Computed values

| formula | symmetry | system | functional | remark | result |
|---|---|---|---|---|---|
| wurtzite GaN | P63mc | Sc on Ga's site next to interstitial N, charge +1, spin 1, about Cs symmetry, nucleus: N with 4 Ga at 1.90 to 1.96 Å, 2.82 Å from the atom with the most spin, mean of 2 alike | hybrid DFT (HSE06) | - | ¹⁴N HFC principal value A_ii (lowest in magnitude) 2.63 MHz; principal component of A(¹⁴N) with the second-largest magnitude 2.66 MHz; A(¹⁴N) principal value (largest in magnitude) 5.29 MHz; core spin-polarisation contribution to the ¹⁴N Fermi contact term -0.72 MHz |
| bare TiN(100) | - | In atom (in CH3In; bonded to C, and to 2 Ti of the surface) of the adsorbed product of the step InMe2* → InMe* + Me* (earlier: InMe3 dissociates at its bond to Me), coverage 0.86 per nm² | PBEsol ΔSCF on r2SCAN+rVV10 geometries | its lab check passed, but had no case like this; the program warned about the relaxation's electronic state; its calibration, in a metal, may not carry over; the product may have lower forms | In 3d5/2 binding energy (referenced to the Fermi level, calibrated to one measured line) 444.47 eV |
| amorphous oxide with a metal composition of In:Ga:Zn = 3:2:1 | - | O atom (bonded to 2 In and 2 Ga; 3.09 Å from the defect) at an O vacancy (charge +2; the missing O was bonded to 1 In, 1 Ga and 1 Zn; nearest metals Ga at 2.1 Å, Zn at 2.1 Å, In at 2.2 Å, Ga at 3.1 Å and Ga at 3.3 Å) | DFT (r2SCAN) | not checked against measurements; a learned potential made the glass; without the cell's charged background, about 0.2 eV higher per unit of positive charge; with the core hole its sign may differ | initial-state ΔBE(O 1s) vs. the O mean in the defect-free film 0.58 eV; O 1s BE shift (initial state only, same atom, defective minus pristine) 0.20 eV |
| amorphous oxide of In and Zn in the atomic ratio 1:5 | - | O atom (bonded to 1 In and 3 Zn at 1.96 to 2.14 Å), defect-free quenched configuration #5 | LAK on r2SCAN geometries | such values missed their lab check; a learned potential made the glass | NQCC C_Q for ¹⁷O 1.67 MHz |
| gaseous MnI(CO) | - | name: carbonyliodomanganese | G0W0@ωB97X-D3(BJ)//ωB97X-D3(BJ) | not checked against measurements | ionization energy of occupied level 13, counted from the highest, degenerate levels grouped 15.9 eV; ionization energy of occupied level 14, counted from the highest, degenerate levels grouped 16.0 eV; ionization energy of occupied level 15, counted from the highest, degenerate levels grouped 16.3 eV; ionization energy of occupied level 16, counted from the highest, degenerate levels grouped 19.4 eV; ionization energy of occupied level 17, counted from the highest, degenerate levels grouped 20.2 eV; ionization energy of occupied level 18, counted from the highest, degenerate levels grouped 35.0 eV |
| protolytic elimination of HCl from WO(NH2)2Cl2 + NH3 to form WO(NH2)3Cl in the gas phase | - | - | ωB97X-D3(BJ) | - | ΔS of reaction at 1 bar and 298 K -14.0 J/(mol K); ΔZPVE from reactants to products -9.4 kJ/mol |
| amorphous oxide of In and Ga in the atomic ratio 2:1 | - | O atom (bonded to 3 In and 1 Ga; 3.11 Å from the defect) at an O vacancy (charge +2; the missing O was bonded to 2 In and 1 Ga; nearest metals Ga at 2.0 Å, In at 2.3 Å, In at 2.5 Å, Ga at 2.7 Å and In at 3.0 Å) | HSE06 on r2SCAN geometries | such values missed their lab check; a learned potential made the glass | NQCC C_Q for ¹⁷O 2.54 MHz |
| chlorinated α-Al2O3(0001), with 5.1 terminal Cl and 5.1 bridging OH per nm² | - | C atom (in C2H5Zn; bonded to 2 H, C and Zn) of the adsorbed product of the step O-H* + ZnEt2 → O-ZnEt* + C2H6, coverage 0.73 per nm² | HSE06 ΔSCF on r2SCAN+rVV10 geometries | not checked against measurements; the product may have lower forms | ΔBE(C 1s) relative to C bonded to 2 H, C and Zn in gaseous ZnEt2 0.10 eV |